Computed values

An O atom (neighbours Ga at 1.86 Å (which has 4 O), Ga at 1.87 Å (3 O), Ga at 1.94 Å (4 O); 3.0 Å from the defect) at an O vacancy with two H 3.0 Å away (charge +1; as H2; the missing O was bonded to 1 Ga and 2 Zn; the metals nearest to the vacant site are Ga at 1.8 Å, Zn at 2.6 Å, Zn at 2.8 Å, In at 3.1 Å and Ga at 3.7 Å) in low-density amorphous InGaZnO$_{4}$ (4.75 g/cm³) was studied in LAK on r2SCAN geometries (remark: a learned potential made the glass; the structure isn't a minimum in HSE06; this form is never the stable one in HSE06), where its s-channel spin population in the atom's projector augmented-wave sphere equals 0.005 electrons and its p-electron spin moment of the atom within its PAW sphere equals 0.059 electrons.